Formula & Symmetry & Case & Functional & Remark & Result \\
\hline
titanium nitride & Fm$\bar{3}$m, cubic & random substitution of titanium by copper, 2.9 defects per 100 lattice sites, i.e. 6% of the Ti sublattice & GGA-PBEsol & - & root-mean-square displacement of atoms from their ideal lattice positions 0.05 Å; largest eigenvalue of the strain tensor relative to the volume-matched perfect crystal, in any cell, accurate to within 2 points 0.2 % \\
one Cs atom on free-standing monolayer h-BN with a four-atom hole (one N and its three neighbours) whose 6 rim atoms each carry one H & - & - & HSE06+rVV10 on r2SCAN+rVV10 geometries & not checked against measurements & E$_{b}$ for penetration through the sheet, from the landing site 2.73 eV \\
In-Ga-Zn oxide (amorphous, 2:3:1 metal atomic ratio) & - & Zn atom (bonded to 5 O; 2.48 Å from the defect) at interstitial H (charge -1; as a hydroxyl; nearest metals Ga at 2.3 Å, Zn at 2.5 Å, In at 2.6 Å, Ga at 3.1 Å and In at 3.1 Å) & r²SCAN & not checked against measurements; a learned potential made the glass; metals trap two of the electrons, and in HSE06 such forms are almost never as stable as charge +1; includes a lasting rearrangement of the glass; without the cell's charged background, about 0.2 eV higher per unit of positive charge; with the core hole its sign may differ & initial-state chemical shift of the Zn 1s binding energy from its mean in the defect-free film 0.14 eV; initial-state Zn 1s core-level binding energy shift relative to the same atom in the defect-free structure -0.37 eV \\
clean (001)-oriented C54 TiSi$_{2}$ surface & - & surface Ti atom (bonded to 8 Si, and to Se of the adsorbate; level with the adsorbate-free surface's top heavy atom) beside intact adsorbed H2Se, 0.64 nm⁻² coverage & r2SCAN on r2SCAN+rVV10 geometries & the thin slab distorts; the surface is metastable, as it has a lower form; at best metastable, as a reacted form is lower & Bader atomic charge q(Ti) in the electronic ground state 1.25 e; final-state Bader charge of Ti, including the core-hole charge 0.85 e \\